Simulation summary

a single W adatom on Cu(100) with Zn in a quarter of its top layer by transition-state theory on RPBE with r²SCAN+rVV10's prefactor (remark: not checked against measurements; the adatom is metastable, as it's lower once it enters or rearranges the surface; functionals disagree on its spin; the added element's arrangement is assumed; the prefactor is assumed, and may be tenfold off) → rate per path of exchange with a surface atom (25 °C) 1.1e+06 s⁻¹, rate per path of exchange with a surface atom (100 °C) 2.1e+07 s⁻¹, rate per path of exchange with a surface atom (250 °C) 6.1e+08 s⁻¹, rate per path of exchange with a surface atom (400 °C) 3.9e+09 s⁻¹